| Formula | Method | Remark | Activation enthalpy at 298 K (from separated reactants, singlet path) [kJ/mol] |
|---|---|---|---|
| the gas-phase oxidative addition MoCp2 + CH4 → MoH(CH3)Cp2 | PBE0-D3(BJ)//ωB97X-D3(BJ) | the same calculation in ωB97M-V missed its lab check on activation energies | 51.8 |